First-principles data

crystal  space group  system  method  remark  result
La2MnSn  R3m  -  LDA (VWN)  not the ground state  density of states within about 0.2 eV of the Fermi level 1.444 states/eV per atom; mean Fermi velocity 1.702 10⁵ m/s; spin polarisation near the Fermi level -56.93 %; largest spin moment on one atom 3.330 μB
CSSc2  R3m  +2% (0001) biaxial strain, out-of-plane dimension fixed  SevenNet-0 (machine-learned potential)  -  lowest optical phonon at the zone centre (negative if imaginary) 165.7 cm⁻¹
Au2PRbSe4  I222  -  MACE-MPA-0 (machine-learned potential)  -  volume 31.1 Å³/atom
GeSi3  P2/m  -  DFT (r2SCAN)  -  lowest optical phonon at the zone centre (negative if imaginary) 84.39 cm⁻¹